Simulation summary

Q: What does r2SCAN-D4//ωB97X-D3(BJ) give for gaseous Se(OH)(OEt) (name: ethoxo(hydroxo)selenium) (remark: not checked against measurements)?
A: The vertical ionization energy is 8.59 eV, the adiabatic ionization energy is 8.14 eV, the adiabatic electron affinity is 0.95 eV and the anion vertical detachment energy is 2.48 eV.

Task: estimate the B2GP-PLYP-D3(BJ)//ωB97X-D3(BJ) result for the gas-phase dissociation Al(SiCl3)Cl2 → Al(SiCl3)Cl + Cl (remark: not checked against measurements).
Answer: bond dissociation energy at 0 K 4.87 eV

Task: estimate the a mean-field microkinetic model on r2SCAN+rVV10//rev-vdW-DF2 (worse than guessing on published processes) result for Ir-on-Ir(111) thermal ALD with a CpIr(ethylene)2 half-cycle followed by the O2 half-cycle (doses: 10 Pa for 2 s then 100 Pa for 10 s, with 5 s purges) (remark: this model missed its lab check; the model has no sink for the precursor's carbon, so any that stays limits growth; no growth of Ir, with solid C favoured; that may be false, as this functional puts deposition too far uphill).
Answer: net Ir growth per cycle (100 °C) 0.00 atoms/nm² and net Ir growth per cycle (200 °C) 0.00 atoms/nm²

Task: estimate the HSE06 on r2SCAN geometries result for an O atom (bonded to 3 In and 1 Zn at 2.00 to 2.28 Å) in amorphous In-Zn mixed oxide with a molar In-to-Zn ratio of 2:1 (no defects, quench #1) (remark: such values missed their lab check; a learned potential made the glass).
Answer: quadrupole coupling C_Q of ¹⁷O 1.59 MHz

Task: estimate the r2SCAN+rVV10 result for a free-standing (111) film of 5 cation layers cut from monoclinic (P21/c) Hf0.5Zr0.5O2 (Hf and Zr in alternate planes, with 1 H2O taken up on each face per 49 Å² cell) (remark: the same calculation in HSE06 missed its lab check; sensitive to the arrangement of H; the k-mesh can miss a band edge).
Answer: ionisation energy (from the bulk band edge, face with the higher vacuum level) 7.10 eV and ionisation energy (from the bulk band edge, face with the lower vacuum level) 7.08 eV

Task: estimate the r2SCAN+rVV10 result for ZnEt2 adsorbed on bare hexagonal La2O3(0001) (associative (non-dissociative) adsorption at 0.83 nm⁻²).
Answer: deformation energy of the surface 0.11 eV, deformation energy of the adsorbate 0.37 eV, interaction energy of the deformed adsorbate and surface -1.65 eV and nonlocal dispersion term of the adsorption energy -0.46 eV

Task: estimate the RPBE//r2SCAN+rVV10 result for the reaction Mo(MeCp)(CO)2(NO) → Mo(MeCp)(CO)2* + NO* (Mo(MeCp)(CO)2(NO) = dicarbonyl(methylcyclopentadienyl)(nitrosyl)molybdenum) on clean Co(0001) (in-plane cell area 0.84 nm²) (remark: r2SCAN+rVV10 missed its lab check on barriers; a higher saddle may lie on the way; other bonds change too).
Answer: activation barrier (from the adsorbed state) 0.52 eV and transition-state energy (relative to the separated reactants) 0.18 eV

Q: What does RPBE on r2SCAN geometries give for Cu on Ni's site in amorphous Ni50Ta50 (mean over sites) (remark: not checked against measurements; a learned potential made the glass; only 2 sites gave a value)?
A: The substitution energy (against bulk Cu and bulk Ni) is 0.63 eV.

Q: What does HSE06 ΔSCF on r2SCAN+rVV10 geometries give for an Al atom (bonded to 2 C and Cl, and to O of the surface) of intact adsorbed AlMe2Cl on α-cristobalite SiO2(101) with 4.9 single silanols per nm² (coverage 0.61 per nm²) (remark: its lab check passed, but had no case like this; its calibration, in a metal, may not carry over)?
A: The core-level Al 2p3/2 binding energy (from the vacuum level of the adsorbate-free surface, calibrated to one measured line) is 79.20 eV.

Q: What does HSE06 hybrid DFT give for H-substituted O site in an a-Al2O3 stack with TiN(001) electrodes on both sides and 5.2 more O per square nanometre (1.8 Å from the outermost electrode layer at interface 1, site with 2 Al + 1 Ti nearest neighbours, areal density 8.6×10¹³ cm⁻²) (remark: one site in one model)?
A: The number of Bader electrons that the electrode gains from the defect is 0.44 and the Bader charge of the H atom is -0.73 e.

Q: What does r2SCAN meta-GGA give for an O atom (bonded to 1 In, 1 Ga and 2 Zn; 3.23 Å from the defect) at an O vacancy (charge +2; the missing O was bonded to 4 Zn; nearest metals Zn at 2.0 Å, Zn at 2.1 Å, Zn at 2.2 Å, Zn at 2.8 Å and Zn at 3.3 Å) in amorphous In-Ga-Zn-O (In:Ga:Zn = 1:1:4) (remark: not checked against measurements; a learned potential made the glass; without the cell's charged background, about 0.2 eV higher per unit of positive charge; with the core hole its sign may differ)?
A: The initial-state O 1s binding-energy shift (relative to its element's mean in the defect-free film) is 0.21 eV and the initial-state O 1s binding-energy shift (relative to the same atom without the defect) is 0.11 eV.

Q: What does PBEsol (partly with r2SCAN force constants) + T-matrix and Boltzmann transport give for a C-on-Mg substitution in MgO (q = -2, spin moment 2 μB, C relaxed off-site into an interstitial-vacancy-like configuration, defect density 1e20 cm⁻³, without phonon-carrier scattering) (remark: the same calculation in r2SCAN missed its lab check on dopants that give free carriers; the defect's scattering is probably a little low; leaves out scattering by the defect's spin or reorientation)?
A: The mean phonon-defect scattering rate (2 THz) is 75 ns⁻¹, the mean phonon-defect scattering rate (3 THz) is 330 ns⁻¹, the mean phonon-defect scattering rate (4 THz) is 250 ns⁻¹, the mean phonon-defect scattering rate (6 THz) is 290 ns⁻¹, the mean phonon-defect scattering rate (8 THz) is 230 ns⁻¹ and the mean phonon-defect scattering rate (12 THz) is 270 ns⁻¹.

Q: What does r2SCAN meta-GGA give for an O vacancy holding one H in amorphous In-Zn oxide (In:Zn = 5:1) (charge state +1, H–Zn bonds 1.77 and 1.95 Å, H–In bond 1.97 Å, shortest H–O distance 2.88 Å) (remark: a learned potential made the glass; this method's wavenumbers just missed their lab check)?
A: The highest harmonic wavenumber of H is 1236 cm-1 and the Bader charge of H is -0.47 e.

Q: What does PW6B95-D3(BJ)//ωB97X-D3(BJ) give for the vapor-phase conversion of SiF4 and Zn(C2H5)2 into SiF3CH2CH3 and Zn(C2H5)F by exchange of ligands (remark: not checked against measurements)?
A: The activation enthalpy at 298 K (from separated reactants, singlet path) is 68.6 kJ/mol.

Task: estimate the HSE06 on r2SCAN+rVV10 geometries result for HfO2 (polar orthorhombic, No. 29) doped with Al and Nb on 6.25% and 6.25% of the cation sites respectively ((001)-oriented film at 0% biaxial strain, single Hf28Al2Nb2O64 special quasirandom structure) (remark: not checked against measurements).
Answer: theoretical band gap (counting any defect levels) 4.70 eV

Task: estimate the scalar-relativistic r2SCAN result for a two-atom system of uncharged C and Br in free space (lowest electronic state found, interaction energy divided by the bare nuclear Coulomb repulsion) (remark: not checked against measurements).
Answer: screening function (0.125 Å apart) 0.411, screening function (0.15 Å apart) 0.355, screening function (0.2 Å apart) 0.271, screening function (0.25 Å apart) 0.216, screening function (0.3 Å apart) 0.178 and screening function (0.35 Å apart) 0.144

Q: What does HSE06 hybrid DFT give for a F interstitial paired with an As-on-Si substitution in 4H-SiC (most stable configuration of each charge state) (remark: the pair may not be bound; not checked against measurements)?
A: The transition level above valence band (+2/0) is 0.51 eV, the pressure coefficient of the transition level's height above the valence band (+2/0) is -5 meV/GPa and the pressure coefficient of the transition level's depth below the conduction band (+2/0) is 7 meV/GPa.

Task: estimate the ωB97M-V//ωB97X-D3(BJ) result for the gas-phase dissociation InHFCl⁻ → InHF + Cl⁻ (remark: not checked against measurements).
Answer: dissociation energy at 0 K 1.95 eV

Q: What does harmonic transition-state theory on RPBE//rev-vdW-DF2 give for the reaction Ti(N(CH3)2)3* → Ti(N(CH3)2)2* + N(CH3)2* on Al-terminated γ-TiAl(110) (remark: may include the slab's own magnetism; the program warned about an electronic state)?
A: The log10 of the forward rate constant in s⁻¹ (200 °C) is 2.0, the log10 of the forward rate constant in s⁻¹ (300 °C) is 3.9, the log10 of the forward rate constant in s⁻¹ (400 °C) is 5.2 and the log10 of the backward rate constant in s⁻¹ (300 °C, per site at unit coverages) is 2.8.

Task: estimate the optB88-vdW//rev-vdW-DF2 result for the surface reaction Al(CH3CH(CH2)CH3)3I(ads) + TaI4(ads) → Al(CH3CH(CH2)CH3)2I(ads) + Ta(CH3CH(CH2)CH3)I4(ads) on Al3Ta(110) with Al termination (remark: this method puts whole depositions too far uphill).
Answer: reaction energy (each species adsorbed separately) 0.85 eV

Task: estimate the r2SCAN+rVV10 result for a free-standing (011) film of 8 cation layers cut from polar orthorhombic (Pca21) ZrO2 (polar axis c, with 4 H2O taken up on each face per 38 Å² cell) (remark: not checked against measurements).
Answer: mean bond length in cation layer 7 (counted from the polarization's positive face) 2.137 Å and mean bond length in cation layer 8 (counted from the polarization's positive face) 2.133 Å

Task: estimate the r2SCAN on HSE06 geometries result for N on O's site in HfSiO4 (I41/amd) (charge +3, spin 1, about C1 symmetry, nucleus: N with 1 O at 1.29 Å and 2 Hf at 2.52 to 2.89 Å, part of the defect and with the most spin) (remark: this charge is never the stable one; a lower, rearranged state exists; in a test radical the isotropic part was over 25% off the all-electron value).
Answer: isotropic ¹⁴N hyperfine coupling a 52.1 MHz and axial ¹⁴N hyperfine coupling b (A∥ = a + 2b) -21.9 MHz

Q: What does ωB97X-D3(BJ) give for the gas-phase oxidative addition of CH3CH2I to Ir(acac) to give Ir(C2H5)(acac)I (acac: acetylacetonate)?
A: The Hirshfeld charge on the Ir in the product is 0.20 e.

Task: estimate the transition-state theory on optB88-vdW//r2SCAN+rVV10 result for the reaction benzotriazole → C6H5N3* (with its ring open) on clean W(110) (supercell area 1.13 nm², p_gas = 10 Pa) (remark: r2SCAN+rVV10 missed its lab check on sticking probabilities).
Answer: log10 of the net rate per site in s⁻¹, ignoring competing reactions (150 °C) 4.4, log10 of the net rate per site in s⁻¹, ignoring competing reactions (250 °C) 4.3, log10 of the net rate per site in s⁻¹, ignoring competing reactions (350 °C) 4.3 and log10 of the net rate per site in s⁻¹, ignoring competing reactions (450 °C) 4.3